First-principles data

* Cu3NbTe2S2 (space group Cmm2): GGA-PBEsol m_e* 0.95 mₑ
* rock-salt AgCl (space group Fm-3m), +0.8% biaxial strain in the (111) plane: r²SCAN m_e* 0.29 mₑ; vs experiment: unstrained AgCl (Fm-3m): electron mass 0.43 m_e (polaron mass, cyclotron resonance)